DFT results

interstitial O in amorphous InGaZnO4 of low density (5.53 g/cm³), at a site where it rests at charge 0 as a peroxide ion, with O bonded to Zn at 2.06 Å, Ga at 2.23 Å, In at 2.43 Å, and O bonded to Zn at 2.03 Å, In at 2.19 Å, Fermi level at the conduction band minimum, against ½O2
functional: HISS
remark: a learned potential made the glass; not checked against measurements, and a related check on crystals missed; a single hole may be bound too weakly; one site in one model
formation energy at charge -1: -0.74 eV